- ScGeTe3 (R-3), carriers: electrons: HSE06 with spin-orbit coupling where it matters, over all directions me* 0.65 mₑ
- KSbO3 (R-3): r²SCAN crystallographic density Dx 4.50 g/cm^3, formation energy with respect to competing phases 6 meV atom⁻¹, cohesive energy of the solid 4.16 eV atom⁻¹
- LaC6O (P-3m1, #164): r²SCAN lowest principal value of ρe-ph at 300 K from the r2SCAN functional 46.85 μΩ cm, ρ_max/ρ_min over crystal directions in r2SCAN 46.20, Ziman resistivity ρe-ph at T = 77 K 14.48 μΩ cm, temperature coefficient of the phonon-limited resistivity at 300 K in r2SCAN 0.353 % per K, Drude momentum relaxation time at T = 300 K calculated with r²SCAN 4.5 fs, Drude plasma frequency calculated with r2SCAN 3.94 eV
- CoNdC2 (Cc, #9): r²SCAN (remark: 4f moments left out; the magnetic order is undecided) maximum local magnetic moment 0.29 μB, volume magnetization μ0M 0.00 T, Fermi-level spin polarization magnitude 0.00 %, ferromagnetic stabilization energy relative to the lowest competing magnetic order -3 meV per magnetic atom
- Na2N (Fmmm, #69): rev-vdW-DF2 volume per atom 25 Å³/atom
- SnBa3S (Pnma, #62): r²SCAN B0 28 GPa
- Cd2YBaLi3Sb4 (P3m1, #156), temperature: 300: r²SCAN lattice contribution to the c-axis thermal conductivity at 300 K from Boltzmann transport theory at the r2SCAN level 1.04 W/(m K)
- neodymium tantalate (Cmc21, #36): r²SCANh (remark: 4f levels left out) calculated bandgap energy 4.9 eV
- PbLa2O5 (Pnma), (010) surface: r²SCAN E_surf 0.8 J m-2
- Rb6MnInO6 (P21): r²SCAN+U B0 35 GPa
- Sr6PbFe4O10Br4Cl2 (P-4m2): r²SCAN+U calculated E_gap with SO coupling 1.93 eV
- LiC6 (Cmmm, #65): r²SCAN volume per atom 8 Å³/atom